Simulation summary

low-cristobalite SiO2(101) (single-silanol coverage: 4.9 nm⁻²), band of the bend of OH bonded to Hf and Si (one mode per cell) at the reacting site after the step O-SiMe3* + HfCl4 → O-HfCl3* + SiMe3Cl (earlier: SiMe3(NMe2) binds at O-H and loses NMe2 as HNMe2), 1.6 nm² supercell | PBEsol (remark: not checked against measurements; the product may have lower forms; rough, from few k-points) | infrared intensity (per cell, summed over both in-plane directions): 120 km/mol
β-phase Si3N4 (10-10) surface with areal densities of 4.5 NH2/nm² and 4.5 NH/nm², band of the rock of NH2 bonded to Si (one mode per cell) at the reacting site after the step N-H* + SiMe3(NMe2) → N-SiMe3* + HNMe2, 1.3 nm² supercell | r2SCAN+rVV10 (remark: not checked against measurements; the product may have lower forms) | infrared intensity (per cell, field normal to the surface): 8.0 km/mol
bare Ru(0001) surface, band of the symmetric Ru-C stretch of CH3 bonded to three Ru (one mode per cell) at the reacting site after the step AlMe2(OiPr) → AlMe(OiPr)* + Me*, 1.0 nm² supercell | PBEsol (remark: not checked against measurements; the product may have lower forms) | infrared intensity (per cell, field normal to the surface): 0.3 km/mol
amorphous InGaZnO4 surface carrying 6.9 × 10¹⁴ OH/cm², band of the O-H stretch of weakly hydrogen-bonded OH bonded to Ga (one mode per cell) at the reacting site after the step O-ZrCl3* + H2O → O-ZrCl2(OH)* + HCl (earlier: ZrCl4 binds at O-H and loses Cl as HCl), 1.2 nm² supercell | rev-vdW-DF2 (remark: not checked against measurements; one small patch, and a learned potential made the glass; other bonds also changed, which the equation doesn't show; the product may have lower forms) | infrared intensity (per cell, field normal to the surface): 1.6 km/mol
bare W(110), band of the antisymmetric Si-C stretch of CH3 bonded to Si and W (one mode per cell) at the reacting site after the step SiMe3(NMe2) → SiMe3* + NMe2*, 1.1 nm² cell | r2SCAN+rVV10 (remark: not checked against measurements; the product may have lower forms) | infrared intensity (per cell, field normal to the surface): 0.0 km/mol
hydroxylated monoclinic HfO2(-111), with 2.3 terminal OH and 2.3 bridging OH per nm², band of the bend of OH bonded to two Hf (mixed with the Hf-O stretch of OH bonded to two Hf; the 4th highest in wavenumber of 4 such; one mode per cell) at the reacting site after the step (O)2HfCl2* + H2O → (O)2HfCl(OH)* + HCl (earlier: HfCl4 binds at O-H and loses Cl as HCl, then the grafted group loses Cl as HCl to another O-H), 1.3 nm² cell | rev-vdW-DF2 (remark: not checked against measurements; the product may have lower forms; less sure, as it couples to atoms that were held) | infrared intensity (per cell, field normal to the surface): 20 km/mol
bare Ge(100), with buckled dimers (p(2×2)), band of the antisymmetric C-H stretch of CH3 bonded to N (the higher in wavenumber of 2 such; 11 modes per cell) at the reacting site after the step Hf(NMe2)4 → Hf(NMe2)3* + NMe2*, 1.3 nm² cell | PBEsol (remark: not checked against measurements; another conformer than in r2SCAN+rVV10; the product may have lower forms; rough, from few k-points) | infrared intensity (per cell, summed over both in-plane directions): 290 km/mol
bare Si(100), with buckled dimers (p(2×2)), band of the rock of CH3 bonded to Si (the 3rd highest in wavenumber of 3 such; one mode per cell) at the reacting site after the step SiMe3(NMe2) → SiMe3* + NMe2*, 1.2 nm² cell | r2SCAN+rVV10 (remark: not checked against measurements; the product may have lower forms) | infrared intensity (per cell, field normal to the surface): 0.0 km/mol
surface-hydroxylated α-Al2O3(0001) with bridge-bonded OH at an areal density of 15.3 nm⁻², band of the O-H stretch of OH bonded to two Al (the lower in wavenumber of 2 such; 3 modes per cell) at the reacting site before the step Ru(dmbd)(CO)3 → Ru(dmbd)(CO)2* + CO (dmbd = 2,3-dimethylbutadiene), 1.4 nm² supercell | rev-vdW-DF2 (remark: not checked against measurements) | infrared intensity (per cell, field normal to the surface): 19 km/mol